Calculated properties

At the r2SCAN with HSE06 band edges level, a cobalt atom occupying an aluminum lattice site (Co(Al)) in Al7BN8 [Cm] (ordered alloy, 4b site with 4 N nearest neighbors at an average distance of 1.90 Å, under the growth conditions most favorable for the defect, Δμ_Co = 0 eV and Δμ_Al = -2.23 eV relative to the elemental phases) (remark: the host itself is unstable; the chemical potentials are unsure; an unsure finite-size correction; not checked against measurements) shows a formation energy at the VBM for charge state +3 of -0.61 eV, a formation energy at the VBM for charge state -3 of 14.36 eV and a formation energy at the VBM for charge state -4 of 20.20 eV.